Formula, Symmetry, Case, Theory, Remark, Result
PbOHI, "Pnma, #62", F on the O site (F_O), HSE06, -, transition level above valence band (+1/-1) 2.42 eV; transition level below conduction band (+1/-1) 1.27 eV
K2Na4Be2O5, P42/mnm, Al on Be's site, HSE06, -, transition level above valence band (+1/0) 3.07 eV; transition level below conduction band (+1/0) 1.07 eV
Cu2MgSiTeSe3, Cm, Dy on Cu's site, HSE06, further charges may be stable; 4f levels left out, transition level above valence band (+2/0) 1.11 eV; transition level below conduction band (+2/0) 0.67 eV
SnGa2MgAs4, "I-42m, #121", Zn on the Ga site (Zn_Ga), HSE06, -, transition level above valence band (0/-1) 0.03 eV; transition level below conduction band (0/-1) 1.14 eV
WSc2O6, "P42/mnm, #136", "O vacancy (V_O), site 4f at 0.29 0.29 0", r2SCAN with HSE06 band edges, further charges may be stable, transition level above valence band (+2/+1) 3.03 eV; transition level below conduction band (+2/+1) 0.90 eV
BaPdP2O8, "C2/m, #12", "F on the O site (F_O), site 4i at 0.32 0 0.88", r2SCAN with HSE06 band edges, further charges may be stable, transition level above valence band (+1/0) 1.55 eV; transition level below conduction band (+1/0) 1.05 eV
Ga7AlP8, F-43m, Al vacancy, r2SCAN with HSE06 band edges, further charges may be stable, transition level above valence band (+1/-2) 1.08 eV; transition level below conduction band (+1/-2) 1.19 eV; transition level above valence band (-2/-3) 1.32 eV; transition level below conduction band (-2/-3) 0.95 eV
Ta6Sr3Si4O26, "P-62m, #189", Sm on the Sr site (Sm_Sr), r2SCAN with HSE06 band edges, 4f levels left out, transition level above valence band (+1/0) 4.70 eV; transition level below conduction band (+1/0) 0.01 eV
ThSrBr6, "Pmma, #51", "Br vacancy (V_Br), site 2f at 0.25 0.5 0.05", r2SCAN+rVV10 with HSE06 band edges, further charges may be stable, transition level above valence band (+1/0) 3.13 eV; transition level below conduction band (+1/0) 0.69 eV
CuAu-ordered GaAs0.5P0.5, "P-4m2, #115", O on the P site (O_P), DD-RSH-CAM, -, transition level above valence band (+1/0) 1.08 eV; transition level below conduction band (+1/0) 0.83 eV; transition level above valence band (0/-1) 1.09 eV; transition level below conduction band (0/-1) 0.82 eV
Ba5Si2N6, P212121, "C on N's site, site 4a at 0.06 0.82 0.39", HSE06, -, transition level above valence band (+3/+2) 0.29 eV; transition level below conduction band (+3/+2) 2.19 eV; transition level above valence band (0/-1) 1.46 eV; transition level below conduction band (0/-1) 1.01 eV
beta-Si3N4, "P63/m, #176", B–O complex (B_Si–O_i), HSE06, B_Si–O_i(+1) can rearrange into a lower defect; B_Si–O_i(0) can rearrange into a lower defect; B_Si–O_i can rearrange into a lower defect, transition level above valence band (+1/0) 0.38 eV; transition level below conduction band (+1/0) 5.40 eV
NASICON-type RbSn2P3O12, -, H interstitial (H_i), r2SCAN with HSE06 band edges, -, transition level above valence band (+1/-1) 4.55 eV; transition level below conduction band (+1/-1) 1.15 eV
monoclinic ZrO2, "P21/c, #14", Fe interstitial (Fe_i), r2SCAN with HSE06 band edges, further charges may be stable, transition level above valence band (+1/0) 4.08 eV; transition level below conduction band (+1/0) 1.12 eV; transition level above valence band (0/-1) 4.43 eV; transition level below conduction band (0/-1) 0.78 eV; transition level above valence band (-1/-2) 5.17 eV; transition level below conduction band (-1/-2) 0.03 eV
Li3BN2, "P21/c, #14", "S on the N site (S_N), site 4e at 0.49 0.2 0.13", HSE06, -, transition level above valence band (+1/0) 3.21 eV; transition level below conduction band (+1/0) 1.50 eV; transition level above valence band (0/-1) 3.36 eV; transition level below conduction band (0/-1) 1.35 eV
molybdenite (MoS2), "P63/mmc, #194", F on the S site (F_S), r2SCAN+rVV10 with HSE06 band edges, -, transition level above valence band (+1/0) 0.73 eV; transition level below conduction band (+1/0) 0.74 eV; transition level above valence band (0/-1) 1.36 eV; transition level below conduction band (0/-1) 0.11 eV
ordered Hf0.5Zr0.5O2, "Pc, #7", "Mg–vacancy complex (Mg_Hf–V_O), an ordered alloy", HSE06, the host may rearrange around Mg_Hf–v_O(+2); a lower state of Mg_Hf–v_O(+2) may be missing, transition level above valence band (+2/0) 1.02 eV; transition level below conduction band (+2/0) 4.57 eV
Ba3Sb2S7, "C2/c, #15", "Ba vacancy (V_Ba), site 8f at 0.13 0.26 0.44", r2SCAN+rVV10 with HSE06 band edges, further charges may be stable, transition level above valence band (0/-2) 1.17 eV; transition level below conduction band (0/-2) 1.61 eV
BaMg5Bi4, P-3m1, K on Ba's site, HSE06, -, transition level above valence band (0/-1) 0.00 eV; transition level below conduction band (0/-1) 0.59 eV
AgYBaTe3, "Cmcm, #63", "N on the Te site (N_Te), site 4c at 0 0.08 0.25", HSE06, -, transition level above valence band (0/-1) 0.02 eV; transition level below conduction band (0/-1) 1.34 eV
HfO2, Pca21, La on Hf's site, r2SCAN with HSE06 band edges, -, transition level above valence band (0/-1) 0.82 eV; transition level below conduction band (0/-1) 5.27 eV
wurtzite GaN, "P63mc, #186", As–Li complex (As_N–Li_i), r2SCAN, -, transition level above valence band (+2/+1) -0.30 eV
alpha-Al2O3, R-3c, Cl on O's site next to N on O's site, PBE0, the host may rearrange around Cl_O–N_O(-2); at or just beyond a band edge in HSE06, transition level above valence band (0/-2) 8.52 eV; transition level below conduction band (0/-2) 0.33 eV
diamond cubic Si, "Fd-3m, #227", Bi–C complex (Bi_Si–C_i), r2SCAN, the host may rearrange around Bi_Si–C_i(0); the host may rearrange around Bi_Si–C_i(-1), transition level above valence band (0/-1) 0.60 eV
MoY6O12, "R-3, #148", Y self-interstitial (Y_i), HSE06, further charges may be stable, transition level above valence band (+3/+2) 2.44 eV; transition level below conduction band (+3/+2) 1.41 eV; transition level above valence band (+2/+1) 3.43 eV; transition level below conduction band (+2/+1) 0.43 eV
CuAuGa2O4, P-6m2, Au vacancy, r2SCAN with HSE06 band edges, -, transition level above valence band (0/-1) 0.06 eV; transition level below conduction band (0/-1) 1.43 eV
K2NiF4-type Ca2SiO4, I4/mmm, P on Si's site, HSE06, -, transition level above valence band (+1/-1) 4.94 eV; transition level below conduction band (+1/-1) 1.19 eV
CuMg2InS4, I-42m, Cu on Mg's site, HSE06, further charges may be stable, transition level above valence band (0/-1) 0.83 eV; transition level below conduction band (0/-1) 1.57 eV
rutile GeO2, -, Sb–vacancy complex (Sb_Ge–V_O), HSE06, at or just beyond a band edge in HSE06, transition level above valence band (+1/0) 3.94 eV; transition level below conduction band (+1/0) -0.20 eV
ordered Mg0.5Zn0.5Se, "I-42d, #122", Tb on the Zn site (Tb_Zn), HSE06, 4f levels left out, transition level above valence band (+1/0) 3.02 eV; transition level below conduction band (+1/0) 0.04 eV
kieserite (MgSO4·H2O), -, O self-interstitial (O_i), r2SCAN with HSE06 band edges, -, transition level above valence band (+2/+1) 0.73 eV; transition level below conduction band (+2/+1) 6.95 eV; transition level above valence band (+1/0) 1.22 eV; transition level below conduction band (+1/0) 6.45 eV; transition level above valence band (0/-1) 3.69 eV; transition level below conduction band (0/-1) 3.98 eV
cubic Y2O3, "Ia-3, #206", "Mg on the Y site (Mg_Y), site 24d at 0.28 0 0.25", HSE06, further charges may be stable, transition level above valence band (+2/+1) 0.65 eV; transition level below conduction band (+2/+1) 5.01 eV; transition level above valence band (+1/-1) 1.18 eV; transition level below conduction band (+1/-1) 4.47 eV